When the point defect Mo<sub>Co</sub> in Ta<sub>2</sub>Co (I4/mcm) (1 out of 8) is calculated with DFT-HSE06, the DOS within ~0.4 eV of E<sub>F</sub> is 0.662 states/eV per atom. We ran HSE12s on the point defect V<sub>C</sub>[0] (next to 4 Nb and 2 Ti) in TiNb<sub>4</sub>TaC<sub>6</sub> (P1) (supercell of 36 atoms) and found that its DOS within ~0.4 eV of E<sub>F</sub> is 0.274 states/eV per atom. When a neutral Zn-on-Ga antisite in BaZnGa (P63/mmc) (24-atom cell) is calculated with DFT-HSE06, the DOS within ~0.4 eV of E<sub>F</sub> is 0.672 states/eV per atom. We ran SCAN on the point defect V<sub>Sn</sub>[0] (site 2 of 3) in ScRu<sub>3</sub>Sn<sub>2</sub> (P-3m1) (supercell of 36 atoms) (remark: doubtful) and found that its DOS within ~0.4 eV of E<sub>F</sub> is 0.681 states/eV per atom. When Hf<sub>2</sub>VTe<sub>6</sub> (C2/m) is calculated with HSE06+D3(BJ), the DOS within ~0.4 eV of E<sub>F</sub> is 0.223 states/eV per atom, the near-E<sub>F</sub> spin polarization is 13.83 % and the largest local magnetic moment (spin contribution) is 2.045 μB. We ran DFT-PBEsol on the point defect Zr<sub>Ta</sub> in TaW<sub>3</sub> (P4/mmm) (1 out of 8) and found that its DOS within ~0.4 eV of E<sub>F</sub> is 0.424 states/eV per atom. When the point defect V<sub>Au</sub>[0] (next to 2 Ag, 8 Au and 2 Zr) in ZrAu<sub>6</sub>Ag (C2/m) (supercell of 32 atoms) is calculated with r2SCAN+SOC, the DOS within ~0.4 eV of E<sub>F</sub> is 0.400 states/eV per atom. When Ga<sub>4</sub>Al<sub>4</sub>N<sub>7</sub>As (Cm) is calculated with DFT-HSE06, the DOS within ~0.4 eV of E<sub>F</sub> is 0.024 states/eV per atom.